With r2SCAN meta-GGA, we obtain for Ca2Rh4PdAs3 [P-4m2] a mean Bader basin volume (Ca) of 13.2 Å³, a mean Bader basin volume (Rh) of 19.4 Å³, a mean Bader basin volume (Pd) of 18.0 Å³ and a mean Bader basin volume (As) of 18.7 Å³. Calculations on Y2Ni4AuGe3 [P-4m2] with r2SCAN meta-GGA yield a mean Bader basin volume (Y) of 15.0 Å³, a mean Bader basin volume (Ni) of 14.5 Å³, a mean Bader basin volume (Au) of 21.1 Å³ and a mean Bader basin volume (Ge) of 17.8 Å³. Calculations on Ba3Ag2S4 [C2/m] with r2SCAN+rVV10 yield a mean Bader basin volume (Ag) of 20.2 Å³, a mean Bader basin volume (Ba) of 26.1 Å³ and a mean Bader basin volume (S) of 29.3 Å³. Calculations on Ba2ZnSb2 [Ibam] with r2SCAN+rVV10 yield a mean Bader basin volume (Ba) of 30.6 Å³, a mean Bader basin volume (Zn) of 16.9 Å³ and a mean Bader basin volume (Sb) of 49.6 Å³.